Simulation summary

a-In–Ga–Zn–O with cation ratio In:Ga:Zn = 1:4:1, O atom (bonded to 3 In; 2.74 Å from the defect) at interstitial H (charge +1; as a hydroxyl; nearest metals Ga at 2.2 Å, Zn at 2.4 Å, Ga at 2.7 Å, In at 2.8 Å and In at 2.9 Å); LAK on r2SCAN geometries (remark: such values missed their lab check; a learned potential made the glass); ¹⁷O quadrupolar coupling constant C_Q 5.33 MHz
amorphous In-Zn-O with In:Zn = 2:1, O atom (bonded to 3 In and 1 Zn at 1.93 to 2.55 Å), defect-free, melt-quenched sample 3; DFT-r2SCAN (remark: such values missed their lab check; a learned potential made the glass); ¹⁷O quadrupolar coupling constant C_Q 3.04 MHz; asymmetry η_Q of the quadrupole coupling tensor 0.66
a-In–Ga–Zn–O with cation ratio In:Ga:Zn = 2:1:3, O atom (bonded to 1 In, 1 Ga and 1 Zn; 1.76 Å from the defect) at interstitial H (charge -1; as a hydroxyl; nearest metals Zn at 2.4 Å, Ga at 2.4 Å, In at 2.6 Å, In at 2.8 Å and Zn at 3.0 Å); HSE06 on r2SCAN geometries (remark: such values missed their lab check; a learned potential made the glass; metals trap two of the electrons, and in HSE06 such forms are almost never as stable as charge +1); ¹⁷O quadrupolar coupling constant C_Q 4.08 MHz
a-In–Ga–Zn–O with cation ratio In:Ga:Zn = 1:3:6, O atom (bonded to 2 Ga and 1 Zn; 2.91 Å from the defect) at an O vacancy holding two H (charge +2; as one H on metal and a hydroxyl; the missing O was bonded to 1 Ga and 3 Zn; nearest metals Ga at 1.6 Å, Zn at 2.1 Å, Zn at 2.1 Å, Zn at 2.6 Å and In at 3.4 Å); DFT-r2SCAN (remark: such values missed their lab check; a learned potential made the glass); ¹⁷O quadrupolar coupling constant C_Q 4.77 MHz; asymmetry η_Q of the quadrupole coupling tensor 0.81
amorphous In-Ga-O with In:Ga = 2:1, O atom (bonded to 3 In and 1 Ga; 3.86 Å from the defect) at an O vacancy (charge 0; the missing O was bonded to 2 In and 1 Ga; nearest metals In at 1.7 Å, Ga at 1.9 Å, In at 2.4 Å, In at 3.4 Å and In at 3.4 Å); HSE06 on r2SCAN geometries (remark: such values missed their lab check; a learned potential made the glass; it may ionize in a larger cell); ¹⁷O quadrupolar coupling constant C_Q -2.20 MHz